Calculated properties

formula, case, theory, pull-back force on N at 53.1 fs [eV/Å], pull-back force on N at 69.18 fs [eV/Å]
bare TiN(100), "recoil ejection of N from the surface, kick 25° from the outward normal at a random open azimuth to the N atom, which has 5 N-Ti bonds to the surface and is outermost, 0.71 nm² cell at 0 K, one trajectory after a recoil of 11.89 eV", r2SCAN molecular dynamics, 0.52, 0.22